Simulation summary

(Zn, Hf) co-doped layered hexagonal AlN with 16.7% Zn and 16.7% Hf on the cation sites, layers held flat (epitaxially strained to the (0001) plane of the wurtzite phase at -2% biaxial strain, single Al32Zn8Hf8N48 SQS) was studied in r2SCAN+rVV10 (remark: not checked against measurements), where its unit-cell edge length a equals 3.149 angstrom and its cell parameter c equals 4.769 angstrom.